With PET-MAD-S 1.6 (machine-learned potential), we obtain for InGa₃PSbAs₂ [Pmm2] a volume per atom of 24.9 A^3/atom.